GFN1-xTB (tight binding) run on HgCu2Br4 (space group I-42m) (remark: doubtful) finished: hole eff. mass (directional harmonic avg.) = 4.479 m₀
LDA run on Pb2RbKO3 (space group R-3m) finished: hole eff. mass (directional harmonic avg.) = 0.255 m₀